Simulation summary

When the reaction Si-N + HF → Si-F + H-N of one molecule with one Si-N bond in amorphous Si3N4 (at one 1.66 Å bond picked for a low product, with the attacked Si bonded to 4 N, and the leaving N to 2 Si at an angle of 113° to the bond, before the molecule comes) is calculated with r2SCAN+rVV10 (remark: a learned potential made the glass), the attacked-Si Bader charge is 3.06 e and the Bader charge of the leaving nitrogen is -2.21 e. We ran LDA on polar orthorhombic (Pca21) HfO2 with Ce on 12.5% of the cation sites ((111) film at -2% biaxial strain, one quasi-random Hf28Ce4O64 cell) (remark: not checked against measurements) and found that its lattice parameter a is 5.167 Å, its lattice parameter b is 5.003 Å and its c is 5.042 Å. When one NH3 molecule in low-density a-SiO2 (at one cell's lowest site, centred 2.32 Å from the nearest atom of the undisturbed glass, closest contact H to O 1.94 Å, at rest) is calculated with r2SCAN+rVV10 (remark: the glass is a bond-switching model), the highest harmonic vibrational wavenumber of the guest in the rigid glass is 3540 cm^-1, the 2nd highest harmonic frequency of the guest (host atoms fixed) is 3490 cm^-1, the guest harm. vib. freq. (3rd highest, glass fixed) is 3380 cm^-1, the harmonic wavenumber ν̃ of the 4th highest guest mode in a rigid glass matrix is 1650 cm^-1, the harmonic wavenumber ν̃ of the 5th highest guest mode in a rigid glass matrix is 1620 cm^-1 and the harmonic wavenumber ν̃ of the 6th highest guest mode in a rigid glass matrix is 1300 cm^-1. When the precursor complex for gas-phase formation of W(CH3O)(OH)Cl4 by addition of WOCl4 and CH3OH (singlet) is calculated with ωB97M-V//ωB97X-D3(BJ) (remark: not checked against measurements), the 298 K enthalpy referenced to the isolated reactants is -75.5 kJ mol⁻¹. We ran ωB97M-V//ωB97X-D3(BJ) on the gas-phase dissociation SiH2Me⁻ → SiH2 + CH3⁻ (remark: not checked against measurements) and found that its dissociation energy (T = 0 K) is 3.79 eV. When gaseous AlH(CH3)2 (10 Pa in 100 Pa of N2) is calculated with unimolecular rate theory on r2SCAN-D4//PBE0-D3(BJ) (remark: the same calculation in ωB97M-V missed its lab check on main-group rates; faster routes may be missing), the log10(total rate constant/s⁻¹) for single-step unimolecular thermal decomposition at 100 °C is -29.5, the log10(total rate constant/s⁻¹) for single-step unimolecular thermal decomposition at 200 °C is -18.8, the log10(total rate constant/s⁻¹) for single-step unimolecular thermal decomposition at 300 °C is -11.5, the log10(total rate constant/s⁻¹) for single-step unimolecular thermal decomposition at 400 °C is -6.9 and the thermal decomposition temperature, defined by k = 0.01 s⁻¹ for total one-step unimolecular decomposition is 570 °C. When Ge–Ge oxidation in GeH2(OH)–GeH3 (Ge cluster model) by HO2⁻(aq) (3 further explicit waters, etchant at 1 mol/L, one-step oxidation) is calculated with PBE0-D3(BJ)/SMD//B3LYP-D4 (remark: this method missed its lab check), the Gibbs free energy of the reactant complex relative to the separated reactants at 25 °C is 11.4 kJ mol⁻¹, the Gibbs energy of the transition state relative to the separated reactants (2 Ge-O bonds form, Ge-Ge breaks, O-O breaks and H transfer, 25 °C) is 71.8 kJ/mol and the Gibbs free energy of the product complex relative to the separated reactants at 25 °C is -339.3 kJ mol⁻¹. We ran LAK on YPdGe in Imm2 (r2SCAN structure, axes a < c < b) and found that its Fermi velocity averaged over the Fermi surface is 4.94 ×10⁵ m/s.